Calculated properties

native cobalt oxide, modelled as wurtzite CoO(0001) with 5.7 bridging OH/nm², reaction Ru(tmm)(CO)3 → C7H5O3Ru* + H* (by C-H scission, and then H2O leaves to the gas; Ru(tmm)(CO)3 = tricarbonyl(trimethylenemethane)ruthenium) at a full inhibitor layer of ethanol (bound by EtOH + OH* → C2H5O* + H2O; 5.7 per nm²), less one molecule per cell,, 1.40 nm² slab cell, gas phase at 10 Pa | transition-state theory on rev-vdW-DF2//r2SCAN+rVV10 (remark: not checked against measurements; from a constrained structure, not a true saddle; other bonds change too; the inhibitors move aside, over an unknown barrier; this method nearly closes the oxide's gap; with estimated vibrations) | log10 of the reverse rate constant in s⁻¹ (250 °C): 6.3
pristine TiN(100), reaction [C4H9S]* + WOCl4 → Cl* + [C4H9S]WOCl3* at a full inhibitor layer of butanethiol (bound by BuSH → C4H9S* + ½ H2; 5.6 per nm²), less one molecule per cell,, 1.78 nm² slab cell, gas phase at 10 Pa | transition-state theory on optB88-vdW//r2SCAN+rVV10 (remark: not checked against measurements; from a constrained structure, not a true saddle; other bonds change too; the reference layer relaxed to a lower form; the top may be a constrained point on the way into the layer; with estimated vibrations) | log10 of the reverse rate constant in s⁻¹ (400 °C): 5.2
clean W(110), reaction C8H20NSi* → CH2* + C7H18NSi* at a full inhibitor layer of (tert-butyl)(dimethylamino)dimethylsilane (bound by SiMe2(tBu)(NMe2) → SiC8H20N* + ½ H2; 2.0 per nm²), A = 1.48 nm² per cell | transition-state theory on rev-vdW-DF2//r2SCAN+rVV10 (remark: r2SCAN+rVV10 missed its lab check on layers' densities and losses; the products may lie far above their lowest places; with estimated vibrations) | log10 of the reverse rate constant in s⁻¹ (250 °C): 8.2
clean Ru(0001), reaction Ru(tmm)(CO)3 → C7H5O3Ru* + H* (by C-H scission; Ru(tmm)(CO)3 = tricarbonyl(trimethylenemethane)ruthenium) at a full inhibitor layer of p-toluidine (bound by toluidine → C7H8N* + ½ H2; 1.9 per nm²), 1.57 nm² slab cell, gas phase at 10 Pa | transition-state theory on r2SCAN+rVV10 (remark: not checked against measurements; no path to this product was searched; the inhibitors move aside, over an unknown barrier; with estimated vibrations) | log10 of the reverse rate constant in s⁻¹ (250 °C): -14.1
bare Pt(111), reaction Ru(chd)(CO)3 → Ru(chd)(CO)2* + CO* (Ru(chd)(CO)3 = tricarbonyl(1,3-cyclohexadiene)ruthenium), 1.07 nm² cell, gas at 10 Pa | transition-state theory on optB88-vdW//r2SCAN+rVV10 (remark: r2SCAN+rVV10 missed its lab check on sticking probabilities; a higher saddle may lie on the way; an unconfirmed saddle; from a constrained structure, not a true saddle; its electronic state is in doubt) | log10 of the reverse rate constant in s⁻¹ (250 °C): 1.3
α-cristobalite SiO2(101) with 4.9 NH2 per nm², reaction N-H* + MoOCl4 → N-MoOCl3* + HCl, 1.63 nm² cell, gas at 10 Pa | transition-state theory on rev-vdW-DF2//r2SCAN+rVV10 (remark: this method missed its lab check on sticking probabilities; the adsorbed by-product has given its proton to another atom; the slab has a lower form; the surface is metastable, as it has a lower form) | log10 of the reverse rate constant in s⁻¹ (250 °C): 5.0
β-Si<sub>3</sub>N<sub>4</sub>(0001) slab with surface densities of 6.0 nm⁻² for Cl and 6.0 nm⁻² for NH, reaction HfCl4 → HfCl4 (which only trades Cl with the surface, and is left with no bond to it), 1.50 nm² slab cell, gas phase at 10 Pa | transition-state theory on ωB97M-V//r2SCAN+rVV10 (remark: r2SCAN+rVV10 missed its lab check on sticking probabilities; a product has no bond to the surface, and might desorb) | log10 of the reverse rate constant in s⁻¹ (250 °C): -4.3
Ge(100)-(2×1), with one H on each dimer atom, reaction Ge-H* + MoOCl4 → Ge-Cl* + MoHOCl3, 1.28 nm² cell, gas at 10 Pa | transition-state theory on HSE06-D3(BJ)//r2SCAN+rVV10 (remark: r2SCAN+rVV10 missed its lab check on sticking probabilities) | log10 of the reverse rate constant in s⁻¹ (250 °C): 7.2 | log10 of the reaction probability per collision (250 °C): -2.4
amorphous Al2O3 with 7.2 OH per nm², reaction O-H* + SiMe3(NMe2) → O-SiMe3* + HNMe2 (SiMe3(NMe2) = (dimethylamino)trimethylsilane), 1.11 nm² cell, gas at 10 Pa | transition-state theory on HSE06-D3(BJ)//r2SCAN+rVV10 (remark: r2SCAN+rVV10 missed its lab check on sticking probabilities; one patch of a glass that a learned potential made; the saddle may be that of another motion; the slab has a lower form) | log10 of the reverse rate constant in s⁻¹ (250 °C): -3.8
amorphous MoO3 with 4.1 OH per nm² (a model of molybdenum's native oxide), carrying the product of Ru(dmbd)(CO)3 → Ru(dmbd)(CO)2* + CO, reaction Ru(dmbd)(CO)2* + H2 → RuH(dmbd)(CO)2* + H* (with that H on an atom that held the fragment), 1.46 nm² slab cell, gas phase at 10 Pa | transition-state theory on rev-vdW-DF2//r2SCAN+rVV10 (remark: not checked against measurements; from a constrained structure, not a true saddle; its electronic state is in doubt; one patch of a glass that a learned potential made; the precursor's own reaction is doubtful; the reference surface relaxed to a lower form; with estimated vibrations) | log10 of the reverse rate constant in s⁻¹ (250 °C): 1.6
bare cubic TaN(100), distorted, reaction MoO2Cl2 → MoO2Cl* + Cl* at a full inhibitor layer of bis(dimethylamino)dimethylsilane (bound by SiMe2(NMe2)2 → SiC4H12N* + C2H6N*; 1.3 per nm²), less one molecule per cell,, 1.54 nm² cell, gas at 10 Pa | transition-state theory on r2SCAN+rVV10 (remark: not checked against measurements; other bonds change too; the ideal slab's distortion is peculiar to this cell; with estimated vibrations) | log10 of the reverse rate constant in s⁻¹ (400 °C): 4.2
bare Mo(110), reaction C6H17N2Si* → CH2* + C5H15N2Si* at a full inhibitor layer of bis(dimethylamino)dimethylsilane (bound by SiMe2(NMe2)2 → SiC6H17N2* + ½ H2; 2.0 per nm²), 1.54 nm² cell | transition-state theory on rev-vdW-DF2//r2SCAN+rVV10 (remark: r2SCAN+rVV10 missed its lab check on layers' densities and losses; the products may lie far above their lowest places; with estimated vibrations) | log10 of the reverse rate constant in s⁻¹ (250 °C): 8.2
clean Cu(111), reaction Hf(MeCp)2Me2 → Hf(MeCp)2Me* + Me* (Hf(MeCp)2Me2 = dimethylbis(methylcyclopentadienyl)hafnium) at a full inhibitor layer of butanethiol (bound by BuSH → C4H9S* + ½ H2; 6.1 per nm²), 1.48 nm² slab cell, gas phase at 10 Pa | transition-state theory on r2SCAN+rVV10 (remark: not checked against measurements; a higher saddle may lie on the way; a product has no bond to the surface, and might desorb; a surface atom is drawn up, over an unknown barrier; from a constrained structure, not a true saddle; the top may be a constrained point on the way into the layer; with estimated vibrations) | log10 of the reverse rate constant in s⁻¹ (250 °C): 0.3
hydroxylated monoclinic HfO2(-111), with 2.3 terminal OH and 2.3 bridging OH per nm², reaction O-H* + HfCp(NMe2)3 → O-Hf(C5H5)(NMe2)2* + HNMe2 (HfCp(NMe2)3 = (cyclopentadienyl)tris(dimethylamido)hafnium), 1.31 nm² cell, gas at 10 Pa | transition-state theory on HSE06-D3(BJ)//r2SCAN+rVV10 (remark: r2SCAN+rVV10 missed its lab check on sticking probabilities; a lower path may exist) | log10 of the reverse rate constant in s⁻¹ (250 °C): 9.7 | log10 of the reaction probability per collision (250 °C): 0.0
amorphous WO3 with 4.1 OH per nm² (a model of tungsten's native oxide), carrying the product of O-H* + Mo(cht)(CO)3 → O-Mo(CO)3(cht·H)*, reaction Mo(CO)3(cht·H)* + H2 → MoH(CO)3* + cht·H2, 1.46 nm² slab cell, gas phase at 10 Pa | transition-state theory on HSE06-D3(BJ)//r2SCAN+rVV10 (remark: not checked against measurements; a higher saddle may lie on the way; one patch of a glass that a learned potential made; other bonds change too; the precursor's own reaction is doubtful) | log10 of the reverse rate constant in s⁻¹ (250 °C): 0.4
GaN(0001) with every outermost Ga atom capped, 75% by OH and 25% by H<sub>2</sub>O, reaction O-H* + HfCl4 → O-HfCl3* + HCl, 1.05 nm² slab cell, gas phase at 10 Pa | transition-state theory on r2SCAN+rVV10 (remark: this method missed its lab check on sticking probabilities; a lower path may exist; other bonds change too; the polar slab has an unscreened field; the slab has a lower form) | log10 of the reverse rate constant in s⁻¹ (250 °C): 7.7 | log10 of the reaction probability per collision (250 °C): 0.0